Calculated properties

Formula, System, Method, Remark, Result
isolated slab with 6 metal-atom layers built from bulk P21/c HfO₂ in the (010) orientation, "pristine surfaces, 2D lattice optimized, areas of the initial as-cut cell", r2SCAN+rVV10, this method missed its lab check, "change from the bulk in the spacing between cation layers 1 and 2 (counted from the surface, mean of both faces) -7.1 %; change from the bulk in the spacing between cation layers 2 and 3 (counted from the surface, mean of both faces) 2.7 %; change from the bulk in the spacing between cation layers 3 and 4 (counted from the surface, mean of both faces) 0.1 %"
"slab model of the orthorhombic Pca21 ZrO₂ (101) surface (free-standing, 8 cation layers)", "polar axis along c, under +1.5% biaxial strain, 1 OH⁻ adsorbed on the positive surface and 1 H⁺ on the negative surface per 38 Å² cell", r2SCAN+rVV10, not checked against measurements, change from the bulk in the spacing between cation layers 1 and 2 (counted from the polarization's positive face) -23.2 %; change from the bulk in the spacing between cation layers 2 and 3 (counted from the polarization's positive face) 9.1 %; change from the bulk in the spacing between cation layers 3 and 4 (counted from the polarization's positive face) -2.6 %; change from the bulk in the spacing between cation layers 4 and 5 (counted from the polarization's positive face) 1.8 %; change from the bulk in the spacing between cation layers 5 and 6 (counted from the polarization's positive face) -2.2 %; change from the bulk in the spacing between cation layers 6 and 7 (counted from the polarization's positive face) 5.8 %
a free-standing (110) film of 8 cation layers cut from polar orthorhombic (Pca21) Hf0.5Zr0.5O2, "polar axis c, Hf and Zr in alternate planes, at -3% biaxial strain, bare", r2SCAN+rVV10, this method missed its lab check; it may have no barrier to the lower form; only metastable, "change from the bulk in the spacing between cation layers 1 and 2 (counted from the surface, mean of both faces) -15.2 %; change from the bulk in the spacing between cation layers 2 and 3 (counted from the surface, mean of both faces) 7.0 %; change from the bulk in the spacing between cation layers 3 and 4 (counted from the surface, mean of both faces) -4.5 %; change from the bulk in the spacing between cation layers 4 and 5 (counted from the surface, mean of both faces) 2.5 %"